First-principles data

HSE06 gives Zr$_3$TiSi$_4$O$_{16}$ in C2 (remark: doubtful: it includes the strain energy of another functional's geometry) an alloy formation enthalpy from the I41/a parent compounds ZrSiO$_4$ and TiSiO$_4$ of 14.38 meV atom⁻¹.